{"compound": "AuGa2Se4", "space_group": "P-42m, tetragonal", "system": "neutral interstitial gallium, relative to the pure elements, supercell of 28 atoms", "method": "DFT (PBEsol)", "formation energy [eV]": -1.51}
{"compound": "CsAuH3", "space_group": "I4/mmm", "system": "(100) surface, 12.5 Å film", "method": "DFT (PBEsol)", "surface energy [J/m²]": 0.16}